SiGe (F-43m) with Zn on 1.56% of the Si sites (3.7×10²⁰ cm⁻³) (ordered alloy, periodic array of neutral dopants, at the undoped r2SCAN lattice, no spin-orbit coupling) was studied in TASK on r2SCAN geometries (remark: the same calculation in HSE06 missed its lab check), where its calculated ΔEg on doping (host-like band edges) equals -0.157 eV.
an O vacancy with added N near the interface of Al2O3 on In0.5Ga0.5As(110) (0.3 Å into the amorphous Al2O3 from interface 1, the upper (110) face of In0.5Ga0.5As against Al2O3) was studied in HISS (remark: one site in one model; one charge is only metastable; the glass itself may hold the carrier; includes a wider rearrangement of the stack; the same calculation in HSE06 missed its lab check), where its 0/-1 CTL relative to the In0.5Ga0.5As VBM equals 1.04 eV.
Within RPBE, Mn at the coincidence interface of Mo(110) with N-terminated wurtzite AlN(000-1) (one solute atom per 0.84 nm², matched at 6:5 surface cells, rotated by 19.5°, AlN strained by 1.4% and -0.6%) (remark: not checked against measurements; an idealized interface, with no sites tried inside the AlN) is found to have an energy change on moving the solute from a substitutional site in bulk Mo to the most stable segregation site of -0.52 eV.
An ordered monolayer of the carboxylic acid C7H6O2 (R-COOH → RCOO* + H*, R = phenyl, H* on a surface anion) on pristine AlN(10-10) was studied in rev-vdW-DF2 (remark: this kind of calculation missed its lab check), where its packing density with the lowest energy per molecule among 2.59, 3.24 and 4.32 equals 3.24 molecules/nm².